Sr2Zn4Ga3Sn (P-4m2), -1.2% biaxial strain in the (110) plane; PBEsol; calculated band gap 0.00 eV
VSn4 (I-42m), +2% uniaxial strain along [100], other dimensions held; PBEsol; mean distance to the nearest neighbour 2.737 Å; shortest distance from V to its first shell of neighbours 2.737 Å; longest distance from V to its first shell of neighbours 2.754 Å
BaSnTi2O6 (Cm); MACE-MPA-0 (machine-learned potential); lowest optical phonon at the zone centre (negative if imaginary) -29.24 cm⁻¹
hexagonal Ni3InSn2 (P6/mmm); PBEsol; elastic constant C33 246.7 GPa; elastic constant C44 57.13 GPa; Poisson's ratio (Hill average) 0.300; longitudinal speed of sound in a polycrystal 4.854 km/s; transverse speed of sound in a polycrystal 2.596 km/s; elastic Debye temperature 337.1 K